Simulation summary

We ran HSE06 on RbK4CuAs2 (R-3m) (on the lattice of RbK4CuSb2) and found that its polycrystalline longitudinal elastic wave velocity vl is 2.021 km s⁻¹, its vt (polycrystal) is 1.184 km s⁻¹ and its ΘD (elastic) is 117.4 K.
We ran PET-OMat-S (machine-learned potential) on Zr4Cu3Ni5Sn4 (P-43m) and found that its polycrystalline longitudinal elastic wave velocity vl is 4.709 km s⁻¹, its vt (polycrystal) is 2.235 km s⁻¹ and its ΘD (elastic) is 297.1 K.
When ZrRuCoAl (F-43m) is calculated with PET-OMat-S (machine-learned potential), the polycrystalline longitudinal elastic wave velocity vl is 6.127 km s⁻¹, the vt (polycrystal) is 3.335 km s⁻¹ and the ΘD (elastic) is 451.7 K.
When SrPtPb (P213) is calculated with PET-OMat-S (machine-learned potential), the polycrystalline longitudinal elastic wave velocity vl is 2.608 km s⁻¹, the vt (polycrystal) is 1.258 km s⁻¹ and the ΘD (elastic) is 134.6 K.